According to r2SCAN, the (100) surface of Nb5GaB2 (space group I4/mcm) has a surface formation energy of 2.82 J/m².
At the HSE06 level, trigonal CrLaTeO₆ (space group P3̄1c) shows a calculated smallest valence-to-conduction band separation at the same k-point of 4.57 eV and a calculated Eg (with SOC) of 4.46 eV.
According to r²SCAN+rVV10, the (210) facet of orthorhombic ordered Mg₀.₂₅Zn₀.₇₅O (space group Pmn2₁) has a surface formation energy of 1.37 J/m².
At the G0W0@r²SCAN (with r²SCAN's spin-orbit coupling added) level, monoclinic AlGaS₃ (space group Cc) shows a calculated spin-orbit-corrected G0W0 minimum direct gap of 3.96 eV and a smallest vertical gap minus band gap by single-shot GW including spin-orbit effects of 0.00 eV.
At the HSE06 level, monoclinic Zn₃LiKO₄ (space group Cm) (temperature: 300) shows a lattice part of the thermal conductivity parallel to c at 300 K (Boltzmann transport theory, HSE06 hybrid DFT) of 2.82 W/(m·K).
According to r2SCAN, the (01-18) surface of Sr2LaN2 (space group R-3m) has a surface formation energy of 0.48 J/m².
At the r2SCAN level, the (201) facet of monoclinic ZnSrB₂O₅ (space group C2) shows a surface formation energy of 0.81 J/m².
At the r²SCAN+rVV10 level, trigonal GeSb₄S₄ (space group P3̄m1) shows a compression modulus of 33 GPa.
According to Boltzmann equation in PBEsol, tetragonal lithium hexafluorotitanate (space group P4₂/mnm) (temperature: 300, grain: 20) has an average fractional linewidth Γ/ω at T = 300 K from the phonon BTE with PBEsol force constants of 9.12 %.
According to HSE06, orthorhombic SnCaBa (space group Pnma) has a calculated smallest valence-to-conduction band separation at the same k-point of 0.67 eV.
At the HSE06 level, rhombohedral Y₂CSe (space group R3̄m) shows a magnetization M of 0.00 μ_B/atom.
At the TASK level, tetragonal ordered In₀.₅Al₀.₅N (space group I4̄2d) shows a calculated TASK band gap indirectness (E_dir − Eg) of 0.00 eV.
According to r2SCAN, the (011) facet of triclinic V₅Sn₃Li₄O₁₆ (space group P1) has a surface formation energy of 0.84 J/m².
At the r²SCAN's bands fitted to HSE06's (with spin-orbit coupling) level, orthorhombic CdCu₂SiSe₂S₂ (space group Pmn2₁) (temperature: 600, bands: hse06, carriers: holes, doping: 19) shows a bandgap of the input band structure (HSE06 with SOC) of 1.82 eV.
According to HSE06, Mg4Mo2O9 (space group C2/c) (remark: the magnetic order is undecided) has a maximum atomic magnetic moment μ_max of 0.46 μB, a saturation magnetisation μ_0M_s of 0.15 T and an energy change from FM to the most stable non-FM ordering of 0.0 meV per magnetic atom.
At the r2SCAN level, Fe6Ga2C (space group P4/mmm) shows a compression modulus of 156 GPa.
According to r2SCAN, the (010) facet of monoclinic AlGa₂InO₆ (space group Cm) has a surface formation energy of 1.61 J/m².
At the r2SCAN level, orthorhombic ZnTi₂N (space group Cmcm) shows an E_form of -1.18 eV atom⁻¹.
At the r2SCAN level, rhombohedral Y₈C₃OS₄ (space group R3̄m) shows a compression modulus of 113 GPa.
At the HSE06 level, Ca2ZnTe2S (space group Cmc21) shows a magnetization M of 0.00 μ_B/atom.
According to r2SCAN, Y4Zn3Ga (space group Pmm2) has a rigidity modulus of 36 GPa and a Young's modulus E of 91 GPa.
According to Boltzmann equation in PET-OMat, on a structure that the potential relaxed and DFT didn't, α-manganese(II) molybdate (temperature: 300) (remark: without scattering by spins) has an average lattice thermal conductivity at 300 K from the Boltzmann transport equation with a machine-learned potential of 1.34 W/(m·K), a lattice thermal conductivity (LTC) along the highest-LTC direction, MLFF-based BTE, 300 K of 1.45 W/(m·K), a smallest eigenvalue of κ_lat (ML potential, phonon BTE, T = 300 K) of 1.26 W/(m·K), a MLIP-based Boltzmann-transport lattice thermal conductivity anisotropy (highest/lowest direction) at 300 K of 1.15, a mean lattice contribution to the thermal conductivity at 300 K with all elements monoisotopic (Boltzmann equation, machine-learnt potential) of 1.34 W/(m·K) and a lattice thermal conductivity κa at 300 K (Boltzmann transport, ML potential) of 1.37 W/(m·K).
At the r2SCAN level, Mg2TeSe (space group R3m) shows a theoretical density of 3.54 g cm⁻³, a formation energy ΔEcp relative to the most competing phases of 30 meV/atom and a cohesive energy of 3.29 eV atom⁻¹.
At the r2SCAN level, rhombohedral AlBiO₃ shows a maximum directional lattice thermal conductivity at 300 K from the Boltzmann transport equation with r2SCAN of 5.09 W/(m·K).